Calculated properties

Task: estimate the r2SCAN result for the (Cd_In + Si_In) complex in zinc-blende indium phosphide (in its lowest form at each charge).
Answer: relaxation volume (charge 0) -17.7 Å³, slope of the formation energy with tensile biaxial strain in the (001) plane (charge 0, minimum over orientations) 61 meV/%, slope of the formation energy with tensile biaxial strain in the (001) plane (charge 0, maximum over orientations) 72 meV/%, slope of the formation energy with tensile strain under uniaxial stress along [110] (charge 0, minimum over orientations) 29 meV/% and slope of the formation energy with tensile strain under uniaxial stress along [110] (charge 0, maximum over orientations) 36 meV/%

Task: estimate the result of a mean-field microkinetic model on optB88-vdW//rev-vdW-DF2 (worse than guessing on published processes) for TiCl4-then-SiH4 thermal ALD of TiSi2 on Si/Ti-terminated C54 TiSi2(131) (a < b < c) (doses: 10 Pa for 2 s then 100 Pa for 10 s, with 5 s purges) (remark: this model missed its lab check; some by-products' volatility is assumed; saturation is unsure, as dense layers rebuild the surface; no growth of TiSi2; that may be false, as this functional puts deposition too far uphill).
Answer: net Si growth per cycle (100 °C) 0.00 atoms/nm², net Ti growth per cycle (100 °C) 0.00 atoms/nm², net Si growth per cycle (200 °C) 0.00 atoms/nm², net Ti growth per cycle (200 °C) 0.00 atoms/nm², net Si growth per cycle (300 °C) 0.00 atoms/nm² and net Ti growth per cycle (300 °C) 0.00 atoms/nm²

Q: What does ωB97M-V/SMD//B3LYP-D4 with no outer waters give for aqueous [Ni(H2O2)(O2)(H2O)4]⁺ (octahedral, quartet, ligand bound by 1 O and 1 OH, protonated at O and coordinated O; ligand, in any protonation state: peroxide) (remark: a ligand is largely a radical, so the oxidation state is only formal)?
A: The Wiberg bond order from Ni to the ligand's O is 0.24, the Wiberg bond order from Ni to the ligand's OH is 0.16, the lowest Wiberg bond order from Ni to water is 0.15 and the highest Wiberg bond order from Ni to water is 0.17.

Task: estimate the r2SCAN on r2SCAN+rVV10 geometries result for a Si atom (in SiH2; bonded to 2 H, and to 3 Cu of the surface) of the adsorbed product of the step SiH2Cl* → SiH2* + Cl* (earlier: SiH2Cl2 dissociates at its bond to Cl) on clean Cu(111) (coverage 1.14 per nm²) (remark: the product may have lower forms).
Answer: Bader charge of Si (ground state) 1.35 e, Bader charge of Si (with the core hole, counting its charge) 0.32 e and adsorbate's gain of Bader electrons with the core hole (which overstates the charge transfer) 1.38